DFT-r2SCAN gives YIn(PO4)2 [I-4m2] a NLO coefficient d_powder of 0.05 pm/V, a maximum SHG coefficient d for parallel pump and harmonic polarizations of 0.07 pm/V and a Miller's ratio of 0.004 pm/V.
DFT-r2SCAN gives V₂BiLaO₈ [No. 119] a NLO coefficient d_powder of 0.12 pm/V, a maximum SHG coefficient d for parallel pump and harmonic polarizations of 0.17 pm/V and a Miller's ratio of 0.003 pm/V.
DFT-r2SCAN gives wurtzite MgS [P63mc] a NLO coefficient d_powder of 0.67 pm/V, a maximum SHG coefficient d for parallel pump and harmonic polarizations of 0.80 pm/V and a Miller's ratio of 0.032 pm/V.
DFT-r2SCAN gives Al₅O₃N₃ [No. 25] a NLO coefficient d_powder of 0.31 pm/V, a maximum SHG coefficient d for parallel pump and harmonic polarizations of 0.70 pm/V and a Miller's ratio of 0.023 pm/V.
DFT-r2SCAN gives VAg₃Te₄ [No. 215] a NLO coefficient d_powder of 1.24 pm/V and a maximum SHG coefficient d for parallel pump and harmonic polarizations of 1.70 pm/V.
DFT-r2SCAN gives BeCu₂SiSe₄ [No. 121] a NLO coefficient d_powder of 0.99 pm/V, a maximum SHG coefficient d for parallel pump and harmonic polarizations of 1.36 pm/V and a Miller's ratio of 0.003 pm/V.